Formula & Case & Theory & Mean travel of the anions relative to the cations [Å] & Effective charge of an anion over its travel [e] \\
\hline
polar orthorhombic (Pca21) ZrO2 with N on 3.12% of the anion sites and compensating vacancies on 1.56% of the O sites & stress-free, Zr32O61N2 cell, uniform polarization reversal with oxygen crossing the cation planes, through Pbcm & r²SCAN+rVV10 & 0.714 & -2.01 \\